With LAK on r2SCAN geometries, we obtain for a Ga atom (bonded to 4 O; 3.00 Å from the defect) at interstitial H (charge -1; as H on metal; nearest metals Zn at 1.7 Å, In at 1.8 Å, Ga at 3.0 Å, Zn at 3.0 Å and Ga at 3.5 Å) in amorphous InGaZnO4 generated with a cooling rate of 270 K/ps (remark: such values missed their lab check; a learned potential made the glass; usually not the lowest form at this charge) a gallium-71 quadrupolar coupling C_Q of 12.1 MHz.
Calculations on a Ga atom (with a share of the trapped electrons; neighbours O at 2.02, 2.06 and 2.12 Å; nearest metal Ga at 2.85 Å; 3.99 Å from the defect) at interstitial H (charge -1; as a hydroxyl; nearest metals Zn at 2.4 Å, Ga at 2.5 Å, Zn at 2.6 Å, Ga at 2.7 Å and Zn at 2.7 Å) in a-InGaZnO (In:Ga:Zn = 1:2:1) with r2SCAN (remark: such values missed their lab check; a learned potential made the glass; it may ionize in a larger cell; metals trap two of the electrons, and in HSE06 such forms are almost never as stable as charge +1) yield a gallium-71 quadrupolar coupling C_Q of -20.4 MHz and an asymmetry parameter of the nuclear quadrupole interaction of 0.70.
Calculations on a Ga atom (bonded to 5 O; 3.58 Å from the defect) at an O vacancy holding one H (charge +1; as H on metal; the missing O was bonded to 3 Ga; nearest metals Ga at 1.7 Å, Ga at 2.5 Å, Ga at 2.6 Å, Ga at 3.6 Å and Ga at 3.6 Å) in amorphous Ga2O3 with LAK on r2SCAN geometries (remark: such values missed their lab check; a learned potential made the glass; includes a lasting rearrangement of the glass) yield a gallium-71 quadrupolar coupling C_Q of -17.1 MHz.
Calculations on a Ga atom (bonded to 4 O; 3.59 Å from the defect) at an O vacancy holding one H (charge -1; as H on metal; the missing O was bonded to 1 In and 2 Zn; nearest metals Zn at 1.9 Å, Zn at 2.3 Å, Zn at 2.9 Å, In at 2.9 Å and Zn at 3.3 Å) in a-InGaZnO (In:Ga:Zn = 1:1:2) with HSE06 on r2SCAN geometries (remark: such values missed their lab check; a learned potential made the glass; it may ionize in a larger cell; metals trap two of the electrons, and in HSE06 such forms are almost never as stable as charge +1; includes a lasting rearrangement of the glass) yield a gallium-71 quadrupolar coupling C_Q of -13.0 MHz.
Calculations on a Ga atom (bonded to 4 O; 3.93 Å from the defect) at an O vacancy (charge 0; the missing O was bonded to 1 In, 1 Ga and 1 Zn; nearest metals Zn at 1.7 Å, In at 2.0 Å, Ga at 2.6 Å, Zn at 3.2 Å and Ga at 3.6 Å) in a-InGaZnO (In:Ga:Zn = 1:3:2) with LAK on r2SCAN geometries (remark: such values missed their lab check; a learned potential made the glass) yield a gallium-71 quadrupolar coupling C_Q of 9.8 MHz.
Calculations on a Ga atom (with a share of the trapped electrons; neighbours O at 1.94 and 1.94 Å; H at 1.76 Å; nearest metal In at 2.77 Å; 1.76 Å from the defect) at an O vacancy holding one H (charge -1; as H on metal; the missing O was bonded to 3 In and 1 Ga; nearest metals In at 2.1 Å, Ga at 2.2 Å, In at 2.5 Å, In at 2.7 Å and In at 3.7 Å) in indium gallium oxide (amorphous, 3 In per 1 Ga) with r2SCAN (remark: such values missed their lab check; a learned potential made the glass; it may ionize in a larger cell; metals trap two of the electrons, and in HSE06 such forms are almost never as stable as charge +1) yield a gallium-71 quadrupolar coupling C_Q of -14.0 MHz and an asymmetry parameter of the nuclear quadrupole interaction of 0.19.
With LAK on r2SCAN geometries, we obtain for a Ga atom (bonded to 4 O; 3.10 Å from the defect) at an O vacancy holding one H (charge +1; as H on metal; the missing O was bonded to 2 In and 1 Ga; nearest metals Ga at 1.7 Å, In at 2.1 Å, In at 2.8 Å, Ga at 3.1 Å and Ga at 3.2 Å) in amorphous In-Ga oxide (In:Ga = 1:1) (remark: such values missed their lab check; a learned potential made the glass) a gallium-71 quadrupolar coupling C_Q of 16.2 MHz.